Relaxed structures from a DFT study of a free-standing (100) film of 6 cation layers cut from body-centred tetragonal (P42/mnm) GaN; indexed on a 5.5 × 5.5 × 3.2 Å cell, 2×1 cell, with 2 H2O taken up on each face per 35 Å² cell

They can include metastable forms, forms that only their symmetry keeps from distorting, and reference structures, such as a clean host or a free molecule. Many lattices were held, and may come from another functional. Learned potentials proposed many of the starting structures, and made any amorphous part.

A film (24 Ga, 8 H, 24 N and 4 O atoms), relaxed in r2SCAN+rVV10:
60
Lattice="6.3752 0 0 0 5.4695 0 0 0 32.9" pbc="T T F"
H 0.886 1.582 6.987
H 4.075 1.582 6.987
O 1.743 1.603 7.436
O 4.931 1.602 7.436
H 1.608 4.193 8.237
H 4.795 4.193 8.237
Ga 1.602 1.016 9.161
Ga 4.79 1.016 9.161
N 1.599 4.488 9.22
N 4.787 4.488 9.22
N 0.007 1.706 10.008
N 3.195 1.706 10.008
Ga 0.006 3.674 9.98
Ga 3.193 3.674 9.98
N 0.006 3.758 11.947
N 3.194 3.758 11.947
Ga 0.007 1.756 11.964
Ga 3.194 1.756 11.964
N 1.6 1.017 12.736
N 4.788 1.017 12.736
Ga 1.6 4.505 12.72
Ga 4.787 4.505 12.72
Ga 1.599 0.967 14.707
Ga 4.787 0.967 14.707
N 1.599 4.45 14.697
N 4.787 4.45 14.697
N 0.005 1.717 15.466
N 3.193 1.717 15.466
Ga 0.005 3.699 15.457
Ga 3.193 3.699 15.457
Ga 0.004 1.763 17.444
Ga 3.192 1.763 17.444
N 0.004 3.746 17.435
N 3.192 3.746 17.435
N 1.598 1.012 18.204
N 4.786 1.012 18.204
Ga 1.598 4.495 18.194
Ga 4.785 4.495 18.194
Ga 1.597 0.957 20.181
Ga 4.785 0.957 20.181
N 1.597 4.445 20.165
N 4.784 4.445 20.165
Ga 0.003 3.707 20.938
Ga 3.19 3.707 20.938
N 0.004 1.704 20.955
N 3.191 1.704 20.955
Ga 0.005 1.788 22.922
Ga 3.192 1.788 22.922
N 0.004 3.756 22.893
N 3.191 3.756 22.893
N 1.599 0.974 23.682
N 4.787 0.974 23.682
Ga 1.596 4.445 23.741
Ga 4.784 4.445 23.741
H 1.592 1.269 24.665
H 4.779 1.269 24.665
O 1.461 3.86 25.467
O 4.648 3.86 25.467
H 2.318 3.881 25.913
H 5.505 3.88 25.913

A film (24 Ga, 8 H, 24 N and 4 O atoms), relaxed in r2SCAN+rVV10:
60
Lattice="6.3752 0 0 0 5.4695 0 0 0 33.1" pbc="T T F"
H 1.847 0.299 6.992
H 0.902 1.61 7.057
H 3.87 1.698 7.278
N 1.744 1.198 7.454
O 4.782 1.719 7.62
H 4.791 4.206 8.459
Ga 1.598 1.013 9.309
Ga 4.778 1.08 9.322
N 4.784 4.539 9.432
O 1.605 4.553 9.688
N 3.169 1.737 10.197
N 0.02 1.751 10.162
Ga 3.201 3.7 10.223
Ga 6.374 3.715 10.217
Ga 0.006 1.741 12.139
Ga 3.187 1.739 12.157
N 3.201 3.734 12.186
N 6.371 3.734 12.178
N 1.592 1 12.921
N 4.789 0.998 12.914
Ga 1.597 4.492 12.925
Ga 4.786 4.488 12.949
Ga 1.594 0.975 14.895
Ga 4.785 0.981 14.895
N 1.596 4.462 14.905
N 4.784 4.467 14.919
N 0.002 1.729 15.655
N 3.189 1.728 15.651
Ga 0.004 3.71 15.665
Ga 3.188 3.71 15.662
Ga 0.001 1.761 17.634
Ga 3.188 1.761 17.632
N 0.002 3.742 17.64
N 3.188 3.742 17.638
N 1.595 1.009 18.391
N 4.782 1.009 18.391
Ga 1.595 4.493 18.394
Ga 4.782 4.494 18.392
Ga 1.594 0.963 20.37
Ga 4.781 0.963 20.37
N 1.594 4.452 20.363
N 4.781 4.452 20.363
N 0 1.711 21.142
N 3.188 1.711 21.142
Ga 3.187 3.712 21.132
Ga 6.375 3.712 21.132
Ga 0.002 1.789 23.109
Ga 3.19 1.789 23.109
N 0.001 3.757 23.086
N 3.188 3.757 23.087
N 1.596 0.975 23.869
N 4.784 0.976 23.869
Ga 1.593 4.447 23.934
Ga 4.781 4.447 23.934
H 1.588 1.273 24.851
H 4.776 1.273 24.851
O 1.455 3.866 25.66
O 4.646 3.864 25.66
H 2.312 3.886 26.108
H 5.504 3.884 26.105

A film (24 Ga, 8 H, 24 N and 4 O atoms), relaxed in r2SCAN+rVV10:
60
Lattice="6.3752 0 0 0 5.4695 0 0 0 33.1" pbc="T T F"
H 4.528 0.299 6.995
H 5.467 1.615 7.05
H 2.509 1.705 7.275
N 4.628 1.201 7.452
O 1.597 1.732 7.617
H 1.588 4.22 8.456
Ga 4.777 1.025 9.307
Ga 1.599 1.094 9.319
N 1.592 4.552 9.429
O 4.771 4.567 9.69
N 3.207 1.752 10.195
N 6.357 1.764 10.159
Ga 0.003 3.728 10.213
Ga 3.174 3.714 10.223
Ga 6.368 1.755 12.138
Ga 3.188 1.752 12.154
N 0.005 3.748 12.175
N 3.173 3.748 12.185
N 1.586 1.012 12.912
N 4.782 1.014 12.92
Ga 1.588 4.502 12.947
Ga 4.777 4.507 12.92
Ga 1.589 0.991 14.894
Ga 4.78 0.986 14.894
N 1.59 4.478 14.916
N 4.779 4.473 14.9
N 3.186 1.739 15.649
N 6.372 1.74 15.653
Ga 3.187 3.72 15.658
Ga 6.37 3.721 15.66
Ga 3.186 1.771 17.63
Ga 6.374 1.771 17.632
N 3.187 3.751 17.634
N 6.373 3.752 17.635
N 1.593 1.018 18.389
N 4.78 1.018 18.389
Ga 1.593 4.503 18.387
Ga 4.78 4.503 18.389
Ga 1.593 0.968 20.368
Ga 4.78 0.968 20.368
N 1.593 4.456 20.358
N 4.78 4.457 20.36
N -0.001 1.715 21.14
N 3.187 1.715 21.141
Ga 3.186 3.717 21.129
Ga 6.374 3.717 21.129
Ga 0 1.792 23.108
Ga 3.188 1.792 23.108
N 3.186 3.76 23.084
N 6.374 3.76 23.084
N 1.594 0.977 23.868
N 4.782 0.977 23.867
Ga 1.592 4.449 23.932
Ga 4.779 4.449 23.932
H 1.586 1.275 24.85
H 4.774 1.274 24.85
O 1.451 3.86 25.656
O 4.638 3.86 25.655
H 2.307 3.88 26.104
H 5.493 3.88 26.105
